Computed values

BiSb₃S₆, freestanding sheet
functional: PW91
ionization energy: 5.79 eV

GeSe, freestanding sheet
functional: DFT (PBEsol)
ionization energy: 4.30 eV

Ga4Te2SeS, sheet, +1% uniaxial strain along a shortest lattice vector
functional: DFT (PBEsol)
remark: doubtful
ionization energy: 5.60 eV

Cd2SeTe, sheet
functional: RPBE
ionization energy: 4.73 eV

MoWSe₃Te, freestanding sheet, +1.5% uniaxial strain along the shortest lattice vector, other dimensions fixed
functional: HSE06@PBE
remark: doubtful
ionization energy: 5.42 eV

GaSe, sheet
functional: DFT (PBE)
ionization energy: 5.84 eV

SnGeBi₄Te₈, freestanding sheet
functional: DFT (PBE)
ionization energy: 4.97 eV

Mo2SSe3, sheet, -1.5% uniaxial strain along a shortest lattice vector
functional: LAK
remark: doubtful
ionization energy: 5.40 eV

In₂Sb₂S₃Te₂Se, freestanding sheet, keeping the Bi₂Sb₂S₃Te₂Se lattice
functional: DFT (PBEsol)
remark: doubtful
ionization energy: 5.07 eV

As₄S₃Se₃, freestanding sheet, biaxial in-plane strain ε = -1%
functional: HSE06@PBE
remark: doubtful
ionization energy: 5.54 eV

InBiSnTe₄, freestanding sheet, biaxial in-plane strain ε = +0.75%
functional: DFT-LDA
remark: doubtful
ionization energy: 5.05 eV

NbAlAs₂Br₂, freestanding sheet
functional: DFT-LDA
remark: doubtful
ionization energy: 5.60 eV

HfSSe, freestanding sheet, biaxial in-plane strain ε = +1%
functional: r2SCAN meta-GGA
ionization energy: 6.22 eV

InTeI, freestanding sheet, uniaxial strain εxx = +1.5%, x ∥ shortest lattice vector
functional: HSE06@PBE
ionization energy: 6.75 eV

MoSTe, freestanding sheet, biaxial in-plane strain ε = +2%
functional: DFT (PBE)
remark: doubtful
ionization energy: 4.32 eV

HfZrS4, sheet, +2% uniaxial strain in its plane, at right angles to a shortest lattice vector
functional: PBE0@PBE
ionization energy: 7.35 eV

CuInP2Se6, sheet
functional: HSE06 hybrid DFT
ionization energy: 5.74 eV

GeBi₂Te₄, freestanding sheet, biaxial in-plane strain ε = +3%
functional: MS2
remark: doubtful
ionization energy: 4.90 eV

Al₂SeS, freestanding sheet
functional: DFT-LDA
ionization energy: 6.10 eV

Sb₂SeTe₂, freestanding sheet
functional: HSE06@PBE
remark: doubtful
ionization energy: 4.97 eV

In₂SeS, freestanding sheet
functional: DFT (PBEsol)
remark: doubtful
ionization energy: 6.28 eV

GaInSSe, freestanding sheet
functional: DFT (PBE)
remark: doubtful
ionization energy: 5.96 eV

Hg₃AsSe₄I, freestanding sheet, biaxial in-plane strain ε = +0.5%
functional: DFT-LDA
remark: doubtful
ionization energy: 5.80 eV

MoWS₄, freestanding sheet, biaxial in-plane strain ε = +2%
functional: DFT-LDA
ionization energy: 6.02 eV

As₂Te₃, freestanding sheet
functional: HSE06@PBE
ionization energy: 4.69 eV

ScSb₃Te₆, freestanding sheet
functional: DFT (PBE)
remark: doubtful
ionization energy: 5.24 eV

MnCu₂Br₆, freestanding sheet, biaxial in-plane strain ε = +0.75%
functional: DFT (PBE)
ionization energy: 6.06 eV

MoCrO₆, freestanding sheet
functional: DFT (PBE)
remark: doubtful
ionization energy: 8.24 eV

MoWTe₄, freestanding sheet, biaxial in-plane strain ε = -0.8%
functional: RPBE
ionization energy: 4.70 eV

SnZrS₄, freestanding sheet, keeping the ZrSnSe₄ lattice
functional: DFT (PBEsol)
ionization energy: 6.69 eV

GeSSe, freestanding sheet
functional: r2SCAN meta-GGA
remark: doubtful
ionization energy: 5.97 eV

Sb2Te3, sheet
functional: rSCAN
ionization energy: 5.23 eV